Calculated properties

Zn3Si2GeN6 in C2/m | DFT-PBEsol | average ε_∞ 7.306 | isotropically averaged refractive index n(λ → ∞) 2.703
Ga2AlPSb2 in P3m1 | DFT-r2SCAN | DOS near E_F (about ±0.4 eV) 0.043 states/eV per atom
FeNiB2 in Pmn21, neutral Fe vacancy, 32-atom cell, from the pure elements | optB88-vdW (remark: doubtful: it includes the strain energy of another functional's geometry) | ΔE_f 1.42 eV
Mg2AsCl in R3m, (11-20) surface, 8.7 Å film | LAK | E_vac − E_VBM 5.51 eV
sulvanite-type Cu3VSe4 | PET-OMat-S (machine-learned potential) | enthalpy of formation -0.49 eV per atom
ordered Sc0.6Al0.4N in C2/m | DFT-PBEsol | atomic volume 10.1 Å³ per atom
Ba2SnPbO6 in I4/m, (100)-oriented surface, 5.9 Å film | DFT-r2SCAN | average nearest-neighbor distance 2.136 Å | film thickness (nucleus to nucleus) 5.226 Å | minimum atomic pair distance r_min 1.938 Å
Sc5InN6 in Cmmm, (010) surface, 20.5 Å film | DFT-PBE | E_vac − E_VBM 3.92 eV